Calculations on rhombohedral ordered AlP0.5Sb0.5 in R-3m, No. 166 with rev-vdW-DF2 yield a mean density of states in a window of roughly ±0.2 eV centred on E_F of 0.380 states/eV per atom and a mean magnitude of the group velocity on the Fermi surface of 8.491 10⁵ m/s.

Calculations on orthorhombic intermetallic Cu6InBi in Pmm2, No. 25 with PBE+D3 yield a mean density of states in a window of roughly ±0.2 eV centred on E_F of 0.275 states/eV per atom.

With DFT (PBE), we obtain for Ta4NbCrC4 in C2/m a mean density of states in a window of roughly ±0.2 eV centred on E_F of 0.422 states/eV per atom, a spin polarization near the Fermi level of 35.86 % and a largest atomic spin magnetic moment of 1.665 μ_B.

Calculations on rhombohedral CMo2Si in R-3m, No. 166 with r2SCAN meta-GGA yield a mean density of states in a window of roughly ±0.2 eV centred on E_F of 0.707 states/eV per atom and a mean magnitude of the group velocity on the Fermi surface of 4.163 10⁵ m/s.

Calculations on a two-dimensional structure of Se2Te2TiZr (lattice fixed to that of HfZrSe2Te2) with BLYP (remark: doubtful) yield a mean density of states in a window of roughly ±0.2 eV centred on E_F of 0.176 states/eV per atom.

With DFT (PBE), we obtain for rock salt CTi a mean density of states in a window of roughly ±0.2 eV centred on E_F of 0.150 states/eV per atom and a mean magnitude of the group velocity on the Fermi surface of 5.697 10⁵ m/s.

Calculations on orthorhombic molybdenum iron boride MoFe2B4 in Immm, No. 71 with r2SCAN meta-GGA yield a mean density of states in a window of roughly ±0.2 eV centred on E_F of 0.422 states/eV per atom, a spin polarization near the Fermi level of -40.75 % and a largest atomic spin magnetic moment of 1.263 μ_B.

With DFT (PBE), we obtain for cubic iron nitride Fe4N in Pm-3m, No. 221 (lattice fixed to that of V4N) a mean density of states in a window of roughly ±0.2 eV centred on E_F of 0.850 states/eV per atom, a spin polarization near the Fermi level of -69.62 % and a largest atomic spin magnetic moment of 3.036 μ_B. When unstrained Fe4N (perovskite type, Pm-3m) is measured, the ordered moment is 2 μB (for Fe, Fe(f) site).

With r2SCAN meta-GGA, we obtain for Pb2FeHgO4 in P4/mmm a mean density of states in a window of roughly ±0.2 eV centred on E_F of 0.108 states/eV per atom, a spin polarization near the Fermi level of -12.36 % and a largest atomic spin magnetic moment of 2.855 μ_B.

With r²SCAN+rVV10, we obtain for AuCrTe2 in P-3m1 a mean density of states in a window of roughly ±0.2 eV centred on E_F of 0.349 states/eV per atom, a mean magnitude of the group velocity on the Fermi surface of 5.385 10⁵ m/s, a spin polarization near the Fermi level of 35.17 % and a largest atomic spin magnetic moment of 3.580 μ_B.

Calculations on orthorhombic ordered NbW0.5Mo0.5 in Pmm2, No. 25 with DFT (PBEsol) yield a mean density of states in a window of roughly ±0.2 eV centred on E_F of 0.601 states/eV per atom.

Calculations on HfTaGe2Si2 in C2 with WC yield a mean density of states in a window of roughly ±0.2 eV centred on E_F of 0.285 states/eV per atom.

Calculations on ErAgSn in F-43m with WC yield a mean density of states in a window of roughly ±0.2 eV centred on E_F of 6.191 states/eV per atom, a mean magnitude of the group velocity on the Fermi surface of 0.376 10⁵ m/s, a spin polarization near the Fermi level of -94.30 % and a largest atomic spin magnetic moment of 2.496 μ_B.

With r²SCAN+D3(BJ), we obtain for NbNCl in Pmn21 a mean density of states in a window of roughly ±0.2 eV centred on E_F of 0.339 states/eV per atom.

Calculations on hexagonal indium germanide InGe in P6_3/mmc, No. 194 with DFT (PBEsol) yield a mean density of states in a window of roughly ±0.2 eV centred on E_F of 0.468 states/eV per atom.

Calculations on trigonal In2NP in P3m1, No. 156 (under uniaxial strain of +1.6% in the [1-100] direction, other dimensions fixed) with DFT (PBEsol) yield a mean density of states in a window of roughly ±0.2 eV centred on E_F of 0.123 states/eV per atom, an E(ε) − E(0) of 1.784 meV atom⁻¹ and an applied uniaxial stress (σ > 0 for tension) of 1.917 GPa.

Calculations on tetragonal ordered HgS0.5Te0.5 in P4/mmm, No. 123 (lattice fixed to that of Eu2STe) with DFT (PBE) yield a mean density of states in a window of roughly ±0.2 eV centred on E_F of 0.663 states/eV per atom and a mean magnitude of the group velocity on the Fermi surface of 4.838 10⁵ m/s.

With DFT (PBE), we obtain for orthorhombic Ga in Cmce, No. 64 (-2% [010] uniaxial strain) a mean density of states in a window of roughly ±0.2 eV centred on E_F of 0.236 states/eV per atom and a mean magnitude of the group velocity on the Fermi surface of 7.727 10⁵ m/s.

Calculations on B2 WMo in Pm-3m with r2SCAN meta-GGA yield a mean density of states in a window of roughly ±0.2 eV centred on E_F of 0.515 states/eV per atom.

Calculations on hexagonal lanthanum ruthenium silicide LaRu3Si2 in P6/mmm, No. 191 (biaxial ε_∥ = +1%, (10-10) plane) with PBE+SOC yield a mean density of states in a window of roughly ±0.2 eV centred on E_F of 0.963 states/eV per atom.

With PBE+D3, we obtain for tetragonal magnesium mercury zinc selenide Mg2HgZnSe4 in P4mm, No. 99 a mean density of states in a window of roughly ±0.2 eV centred on E_F of 0.108 states/eV per atom.

With DFT (PBE), we obtain for rhombohedral calcium ruthenium zirconium oxide CaRu2ZrO6 in R32, No. 155 (at 10 gigapascals) a mean density of states in a window of roughly ±0.2 eV centred on E_F of 0.647 states/eV per atom, a spin polarization near the Fermi level of -19.45 % and a largest atomic spin magnetic moment of 0.490 μ_B.

Calculations on orthorhombic hafnium zirconium tungsten phosphide HfZrW2P4 in Pmm2, No. 25 (biaxial ε_∥ = -0.75%, (010) plane) with DFT (PBE) (remark: doubtful) yield a mean density of states in a window of roughly ±0.2 eV centred on E_F of 0.143 states/eV per atom.

Calculations on 4H-Ag in P6_3/mmc, No. 194 (applied [1-100]–[0001] shear of +6.75%) with SCC-DFTB (tight binding) yield a mean density of states in a window of roughly ±0.2 eV centred on E_F of 0.336 states/eV per atom, a mean magnitude of the group velocity on the Fermi surface of 10.91 10⁵ m/s, an E(ε) − E(0) of 3.248 meV atom⁻¹ and a shear stress component of 0.806 GPa.

With DFT (PBEsol), we obtain for Hf2TiVN4 in P4mm (-3.6% uniaxial strain along [100], other dimensions held) a mean density of states in a window of roughly ±0.2 eV centred on E_F of 0.474 states/eV per atom, an E(ε) − E(0) of 23.84 meV atom⁻¹ and an applied uniaxial stress (σ > 0 for tension) of -20.76 GPa.

With vdW-DF-cx, we obtain for rhombohedral CCrP in R-3m, No. 166 (at 1 gigapascals) a mean density of states in a window of roughly ±0.2 eV centred on E_F of 0.677 states/eV per atom.

Calculations on tetragonal palladium platinum nickel silicide Pd3PtNiSi5 in P4mm, No. 99 (lattice fixed to that of Co3PtNiSi5) with DFT (PBEsol) yield a mean density of states in a window of roughly ±0.2 eV centred on E_F of 0.289 states/eV per atom.

Calculations on orthorhombic GePdPtSi in Pmn2_1, No. 31 (lattice fixed to that of PtNiGeSi) with DFT (PBEsol) yield a mean density of states in a window of roughly ±0.2 eV centred on E_F of 0.211 states/eV per atom.

Calculations on orthorhombic ordered Ta1.5Nb1.5Ga in Pmm2, No. 25 with DFT (PBEsol) yield a mean density of states in a window of roughly ±0.2 eV centred on E_F of 1.335 states/eV per atom.

Calculations on monoclinic intermetallic FeCo2Pt in P2/m, No. 10 with optB86b-vdW yield a mean density of states in a window of roughly ±0.2 eV centred on E_F of 0.945 states/eV per atom, a mean magnitude of the group velocity on the Fermi surface of 2.903 10⁵ m/s, a spin polarization near the Fermi level of -61.04 % and a largest atomic spin magnetic moment of 2.677 μ_B.

With DFT (PBE), we obtain for fcc Fe (remark: not the ground state; doubtful) a mean density of states in a window of roughly ±0.2 eV centred on E_F of 1.478 states/eV per atom.

Calculations on hexagonal N2SiZn in P-6m2, No. 187 with SCAN (remark: doubtful) yield a mean density of states in a window of roughly ±0.2 eV centred on E_F of 0.085 states/eV per atom.